NaHF2 (space group R-3m, no. 166), at 2 GPa
functional: DFT (PBEsol)
remark: doubtful
thermal expansion coefficient along the c axis at 300 K: -1.716 10⁻⁶/K